NbS2 (P-6m2, No. 187) was studied in r2SCAN+rVV10, where its total magnetic moment per atom equals 0.27 Bohr magnetons per atom.

ZnHfF6 (P312) was studied in r2SCAN, where its total magnetic moment per atom equals 0.00 Bohr magnetons per atom.

Within r2SCAN, alpha-B2O3 (P3121) is found to have a total magnetic moment per atom of 0.00 Bohr magnetons per atom.

Be2F7In (C2/m, No. 12) was studied in r2SCAN, where its total magnetic moment per atom equals 0.00 Bohr magnetons per atom.